Compound & Symmetry & System & Functional & Remark & Hirshfeld μ(Ni), core site [μ_B] \\
\hline
Fe & Im-3m & Ni on Fe's site at the 1/2⟨111⟩ edge dislocation, Burgers vector 1/2⟨111⟩, line along ⟨112⟩, glide plane (110), one defect per 7.0 Å of line & RPBE & functionals differ widely in iron & 0.81 \\